Task: estimate the TASK result for Zn-site Sn with added H close to the a-Al2O3/a-InGaZn4O7 interface (2.3 Å into the amorphous InGaZn4O7 from interface 1) (remark: one site in one model; a metastable level in HSE06; the glass itself may hold the carrier; the same calculation in HSE06 missed its lab check).
Answer: (+2/+1) charge transition level above the VBM of amorphous InGaZn4O7 1.43 eV